Computed values

With HSEsol, we obtain for Mg3HgTe4 in P-43m an average volume per atom of 33.3 Å³ per atom. With r²SCAN, we obtain for the (112) surface of Ce7Y2Pt2Pa2O24 in Cm a NH3 adsorption energy (ΔE_ads) at a cationic metal or metalloid center of -2.37 eV. Calculations on orthorhombic InS in Pnnm with r2SCAN+rVV10 yield a crystal density of 5.15 g/cm^3, an E_hull (compound itself excluded from the hull) of -35 meV atom⁻¹ and a cohesive energy per atom of 3.57 eV atom⁻¹. Experiment gives it a density of 5.18 g/cm³. With r²SCAN, we obtain for V3Fe3Si2 in R32 a formation energy per atom of -0.29 eV atom⁻¹.